Simulation summary

When NaLiCu₂O₄ (P1̄, no. 2) (biaxially strained by +0.5% in the (010) plane) is calculated with DFT (PBE) (remark: doubtful), the theoretical smallest valence-to-conduction band gap at the same k-point is 0.714 eV.
We ran PW91 on TaNbC (P3m1) (+3% uniaxial strain along [0001]) and found that its density of states N(E) averaged over approximately EF ± 0.4 eV is 0.370 states/eV per atom.
When K₂PtBr₄ (P4/mmm, no. 123) (biaxially strained by +1.6% in the (001) plane) is calculated with PET-OMat-S (machine-learned potential), the atomic volume is 37.1 Å³ per atom.
When ZnGePAs (I2₁2₁2₁, no. 24) (uniaxial strain ∥ [010]: -1%) is calculated with HSE06@PBE, the theoretical band gap Eg is 1.30 eV.
When HfSi2C3 (P63mc) is calculated with DFT (PBE) (remark: doubtful), the total (electronic + ionic) dielectric constant is 15.3.
When an ultrathin sheet of BiSbTe₃ (biaxial in-plane strain ε = +0.75%) is calculated with DFT (PBEsol), the mh* (harmonic average over directions) is 0.539 mₑ.
We ran r2SCAN meta-GGA on Bi₂Co₂Ga₂O₉ (Pbam, no. 55) and found that its theoretical E_CBM − E_VBM over the mesh k-points only (may exceed the true Eg, taken as 0 if below 0.1 eV) is 1.20 eV.
We ran vdW-DF on NaHgHBr₂ (Pmmm, no. 47) (external pressure of 5 GPa) and found that its atomic volume is 21.2 Å³ per atom.